DFT results

According to r²SCAN+D3(BJ), monoclinic ordered Sc₂Se₀.₂₅S₁.₂₅Te₁.₅ (Pm) has a volumetric mass density of 4.549 g/cc, an average nearest-neighbor distance of 2.716 Å, a lattice constant a of 6.703 Å, a cell length b of 3.871 Å, a unit-cell parameter c of 19.32 Å and a cell angle beta (conventional cell) of 96.66 degrees.
According to HSE12+SOC, tetragonal PtCdIn (P4/nmm) has an average DOS within approximately ±0.2 eV of the Fermi level of 0.396 states/eV per atom.